DFT results

DFT (r2SCAN) predicts that O substituting for F in K4H3F (Pm-3m) (1 in 4) has an a-axis length of 5.539 Å, a doped-site bond distance d_avg, averaged over the 6 nearest neighbours of 2.766 Å and a ΔV_atom/V_atom of 0.374 %.

DFT (r2SCAN) predicts that B_i^0 in tetragonal GaZnMn2 (P4/mmm) (32-site supercell, all Δμ = 0 relative to the elemental phases) has a formation energy of 0.9 eV.

vdW-DF-cx gives orthorhombic SnIr2La5 (Fmmm) a density of states within about 0.4 eV of the Fermi energy of 0.963 states/eV per atom.

HISS gives Hf_Y in hexagonal Zn3Ni2Y (P6/mmm) (site fraction 1/6) a density of states within about 0.4 eV of the Fermi energy of 0.430 states/eV per atom.

DFT (r2SCAN) predicts that Nb_V^0 in orthorhombic VNbTa2N4 (Pmm2) (32-atom supercell) has a mean outward relaxation of the nearest neighbours around the defect of 0.033 Å and a maximum host-atom displacement Δr_max of 0.034 Å.

DFT (PBEsol) predicts that hexagonal SnHgSr (11-20) (P63mc) (film thickness 7.4 Å) has a density of states within about 0.2 eV of the Fermi energy of 0.445 states/eV per atom.

vdW-DF3-opt2 predicts that triclinic Al12NiCo (P-1) (remark: doubtful: it includes the strain energy of another functional's geometry) has a ΔH_mix relative to NiAl6 (C2/m) and CoAl6 (C2/m) of -0.915 meV/atom.

hybrid DFT (HSE06) gives tetragonal HfGeO4 (P4/nbm) a theoretical E_gap of 5.9 eV.

MACE-MPA-0 (machine-learned potential) gives V_Sr^0 in tetragonal Ag2SrSi2 (I4/mmm) (25-site supercell, all Δμ = 0 relative to the elemental phases) a formation energy of 3.3 eV.

DFT (PBEsol) gives In_Nb in monoclinic NbLaBa2O6 (C2/m) (site fraction 1/4) (remark: doubtful: the moment doesn't fit the electron count, so bands are partly filled on this k-mesh) a total magnetization of the cell of 0.712 μB and a maximum local spin moment of 0.139 μB.

HISS gives a 2D sheet of rhombohedral UO2F2 (R-3m) (thickness of 2 layers) a theoretical E_gap of 6.5 eV.

DFT (PBEsol) predicts that Va_V^0 in tetragonal Al2VTi (P4/mmm) (36-site supercell, all Δμ = 0 relative to the elemental phases) has a formation energy of 1.5 eV.

TPSS gives tetragonal Pt14RhW (P4/mmm) a density of states within about 0.4 eV of the Fermi energy of 1.203 states/eV per atom.

DFT (PBEsol) gives RbKC2 (Pnma) a V/N of 25 Å3/atom.

DFT (r2SCAN) predicts that tetragonal PtIr (1 0 0) (P4/nmm) (film thickness 5.5 Å) has a theoretical E_gap of 0.0 eV.

r²SCAN+rVV10 gives hexagonal Ag3Nb4 (P6/mmm) a formation energy per atom of 0.3 eV per atom.

hybrid DFT (HSE06) predicts that orthorhombic Sc2YN3 (1 0 0) (Pmmn) (film thickness 8.1 Å) has a theoretical smallest direct gap of 0.743 eV.

PET-OMat-S+D3(BJ) (machine-learned potential) gives monoclinic GaInS2Se (0 1 0) (Cm) (film thickness 3.8 Å) a surface energy γ of 0.4 J/m2.

r²SCAN+rVV10 predicts that tetragonal Ni4YbAs2 (0 0 1) (P42/mnm) (film thickness 5.5 Å) has a density of states within about 0.2 eV of the Fermi energy of 1.270 states/eV per atom.

DFT (r2SCAN) predicts that monoclinic GaIn5Sb6 (P2) has an a-axis length of 6.487 Å, a b-axis length of 6.490 Å and a c lattice constant of 10.25 Å.

DFT (PBEsol) predicts that tetragonal TiScGe (P4/nmm) has a V/N of 18 Å3/atom.

MS0 gives Zr3Co4Ge4 (C2/m) a density of states within about 0.4 eV of the Fermi energy of 0.603 states/eV per atom.

DFT (r2SCAN) predicts that the (100) surface of BaCuAlSi2 (I-4m2) (4.3 Å film) has a density of states within about 0.2 eV of the Fermi energy of 0.470 states/eV per atom.

HISS+SOC predicts that tetragonal PdKCsH4 (I-4m2) has a theoretical smallest direct gap of 4.140 eV.

PET-OMat-S (machine-learned potential) predicts that AgRh3Ni4Pt (Cm) has an aggregate shear-wave velocity VS of 2.507 km/s and a Debye temperature ΘD from the average sound velocity of 352.5 K.

DFT (r2SCAN) predicts that the (010) surface of VNiGe (Pnma) (5.4 Å film) has a mean nearest-neighbor separation of 2.373 Å, a slab thickness between the outermost nuclei of 3.976 Å and a shortest interatomic contact of 2.256 Å.

r²SCAN+rVV10 gives tetragonal Ru2YGeSi (1 0 0) (I4mm) (film thickness 6.2 Å) (remark: doubtful: it includes the strain energy of another functional's geometry) a surface energy γ of 2.4 J/m2.

PBEsol+SOC gives trigonal Al2TbGe2 (P-3m1) a density of states within about 0.2 eV of the Fermi energy of 1.671 states/eV per atom, a maximum local spin moment of 5.580 μB and a magnitude of the largest atomic orbital magnetic moment of 1.809 μB.

hybrid DFT (HSE06) predicts that monoclinic GaInTe3 (0 1 0) (P21/c) (film thickness 8.1 Å) has a theoretical E_gap of 1.8 eV.

vdW-DF3-opt2 predicts that hexagonal Zn3Ni2Sr (P6/mmm) has a density of states within about 0.4 eV of the Fermi energy of 0.508 states/eV per atom.

PET-OMAD-S+D3(BJ) (machine-learned potential) predicts that Se_Te (site 1 of 6) in monoclinic In3SbTe6 (P21/m) (site fraction 1/24) has a substitutional energy of -0.4 eV.

HISS predicts that In_Ti in hexagonal GaTi2N (P63/mmc) (x_In = 6.25%) (remark: doubtful: the cell isn't fully relaxed) has a density of states within about 0.4 eV of the Fermi energy of 0.304 states/eV per atom.